Calculated properties

- orthorhombic Mg3NiO4 (No. 65): r²SCAN+U vibrational free energy at 50 K 71 meV per atom, vibrational free energy at 100 K 71 meV per atom, vibrational free energy at 200 K 66 meV per atom, vibrational free energy at 298 K 54 meV per atom, vibrational free energy at 600 K -17 meV per atom, vibrational free energy at 1000 K -166 meV per atom
- cubic Cd8Te7Se (No. 216): r²SCAN+rVV10 vibrational free energy at 50 K 17 meV per atom, vibrational free energy at 100 K 8 meV per atom, vibrational free energy at 200 K -23 meV per atom, vibrational free energy at 298 K -67 meV per atom, vibrational free energy at 600 K -244 meV per atom, vibrational free energy at 1000 K -539 meV per atom
- CuAu-type InGaAs2: r²SCAN+rVV10 vibrational free energy at 50 K 30 meV per atom, vibrational free energy at 100 K 25 meV per atom, vibrational free energy at 200 K 4 meV per atom, vibrational free energy at 298 K -28 meV per atom, vibrational free energy at 600 K -167 meV per atom, vibrational free energy at 1000 K -412 meV per atom
- monoclinic Rb2TeSe4 (No. 12): r²SCAN+rVV10 vibrational free energy at 50 K 17 meV per atom, vibrational free energy at 100 K 9 meV per atom, vibrational free energy at 200 K -22 meV per atom, vibrational free energy at 298 K -64 meV per atom, vibrational free energy at 600 K -239 meV per atom, vibrational free energy at 1000 K -531 meV per atom
- CaMnSe2 (R-3m): r²SCAN vibrational free energy at 50 K 25 meV per atom, vibrational free energy at 100 K 20 meV per atom, vibrational free energy at 200 K -2 meV per atom, vibrational free energy at 298 K -36 meV per atom, vibrational free energy at 600 K -182 meV per atom, vibrational free energy at 1000 K -437 meV per atom
- tetragonal Ti2Ni2GeSb (No. 122): r²SCAN vibrational free energy at 50 K 36 meV per atom, vibrational free energy at 100 K 34 meV per atom, vibrational free energy at 200 K 19 meV per atom, vibrational free energy at 298 K -6 meV per atom, vibrational free energy at 600 K -125 meV per atom, vibrational free energy at 1000 K -342 meV per atom
- monoclinic NaB(OH)4 (No. 14): r²SCAN+rVV10 vibrational free energy at 50 K 184 meV per atom, vibrational free energy at 100 K 183 meV per atom, vibrational free energy at 200 K 177 meV per atom, vibrational free energy at 298 K 167 meV per atom, vibrational free energy at 600 K 114 meV per atom, vibrational free energy at 1000 K 0.0 meV per atom
- orthorhombic HfZrGa (No. 69): r²SCAN vibrational free energy at 50 K 26 meV per atom, vibrational free energy at 100 K 21 meV per atom, vibrational free energy at 200 K 0.0 meV per atom, vibrational free energy at 298 K -33 meV per atom, vibrational free energy at 600 K -177 meV per atom, vibrational free energy at 1000 K -428 meV per atom
- cubic Mg6NiO8 (No. 225): r²SCAN+U vibrational free energy at 50 K 78 meV per atom, vibrational free energy at 100 K 77 meV per atom, vibrational free energy at 200 K 73 meV per atom, vibrational free energy at 298 K 63 meV per atom, vibrational free energy at 600 K -2 meV per atom, vibrational free energy at 1000 K -143 meV per atom
- rhombohedral ZrNb3O6 (No. 148): r²SCAN vibrational free energy at 50 K 67 meV per atom, vibrational free energy at 100 K 66 meV per atom, vibrational free energy at 200 K 59 meV per atom, vibrational free energy at 298 K 44 meV per atom, vibrational free energy at 600 K -36 meV per atom, vibrational free energy at 1000 K -199 meV per atom
- monoclinic SnSbF5 (No. 9): r²SCAN vibrational free energy at 50 K 38 meV per atom, vibrational free energy at 100 K 34 meV per atom, vibrational free energy at 200 K 14 meV per atom, vibrational free energy at 298 K -15 meV per atom, vibrational free energy at 600 K -146 meV per atom, vibrational free energy at 1000 K -377 meV per atom
- SrCu6P2 (P4/mmm): r²SCAN vibrational free energy at 50 K 31 meV per atom, vibrational free energy at 100 K 26 meV per atom, vibrational free energy at 200 K 6 meV per atom, vibrational free energy at 298 K -25 meV per atom, vibrational free energy at 600 K -162 meV per atom, vibrational free energy at 1000 K -403 meV per atom
- monoclinic SrSc4Si5O17 (No. 11): r²SCAN vibrational free energy at 50 K 87 meV per atom, vibrational free energy at 100 K 86 meV per atom, vibrational free energy at 200 K 80 meV per atom, vibrational free energy at 298 K 67 meV per atom, vibrational free energy at 600 K -4 meV per atom, vibrational free energy at 1000 K -150 meV per atom
- orthorhombic Pb2Cu3O2(NO3)2(SeO3)2 (No. 36): r²SCAN+rVV10 vibrational free energy at 50 K 76 meV per atom, vibrational free energy at 100 K 73 meV per atom, vibrational free energy at 200 K 59 meV per atom, vibrational free energy at 298 K 39 meV per atom, vibrational free energy at 600 K -59 meV per atom, vibrational free energy at 1000 K -241 meV per atom
- orthorhombic Sr5Si2P6 (No. 55): r²SCAN+rVV10 vibrational free energy at 50 K 37 meV per atom, vibrational free energy at 100 K 34 meV per atom, vibrational free energy at 200 K 18 meV per atom, vibrational free energy at 298 K -8 meV per atom, vibrational free energy at 600 K -131 meV per atom, vibrational free energy at 1000 K -352 meV per atom
- monoclinic BaCaCoN2 (No. 12): r²SCAN vibrational free energy at 50 K 48 meV per atom, vibrational free energy at 100 K 46 meV per atom, vibrational free energy at 200 K 31 meV per atom, vibrational free energy at 298 K 8 meV per atom, vibrational free energy at 600 K -102 meV per atom, vibrational free energy at 1000 K -307 meV per atom